DFT results

r2SCAN predicts that Mo₂GdBaN₅ (P4/mmm) has a ΔEf of -0.97 eV per atom.

HSE06 predicts that SnLiI₃ (Cmc2₁) has a ΔEf of -0.86 eV per atom.